formula & method & remark & result \\
\hline
gas-phase reaction TaCl5 + H2 → TaHCl4 + HCl & CCSD(T)//PBE0-D3(BJ) & not checked against measurements & one-step barrier height in enthalpy at 298 K with respect to the free reactants 119.9 kJ/mol \\
the gas-phase abstraction Ga(CH3)3 + OH → Ga(CH2)(CH3)2 + H2O & CCSD(T)//ωB97X-D3(BJ) & the same calculation in ωB97M-V missed its lab check on activation energies; its basis overbinds saddles with such heavy atoms, so the barrier is probably too low & enthalpy barrier at 298 K with respect to the free reactants on the doublet potential energy surface -55.8 kJ/mol \\